Computed values

crystal, symmetry, system, expt., functional, result
Hg2Zn2S3Se, "R3m, #160", constrained to the Cd2Zn2S3Se lattice, -, HSE06, calculated smallest valence-to-conduction band gap at the same k-point 1.213 eV
NaRuBiSbO6, "R3, #146", -, -, PBEsol, cell volume per atom 13.2 A^3/atom
LaAgSe, "P4/nmm, #129", -, -, PBEsol, formation enthalpy -0.86 eV per atom
strontium pyrotantalate (Sr2Ta2O7), "Cmc21, #36", +1% biaxial strain parallel to (001), unstrained Sr2Ta2O7 (Cmcm): band gap 4.6 eV (powder), HSE06, calculated smallest valence-to-conduction band gap at the same k-point 4.340 eV
RuAl2, "I4/mmm, #139", -, -, PBEsol, cell volume per atom 13.7 A^3/atom
In3AlAs2Sb2, "P-4m2, #115", -, -, GW (G₀W₀@r²SCAN), calculated smallest valence-to-conduction band gap at the same k-point 0.637 eV
L12 CoPt3, -, -, -, PBEsol, formation enthalpy -0.05 eV per atom
Mg2Pb3GeSn2S8, C2/m, on the lattice of Mg2Pb3GeSn2Se8, -, HSE06, calculated smallest valence-to-conduction band gap at the same k-point 0.887 eV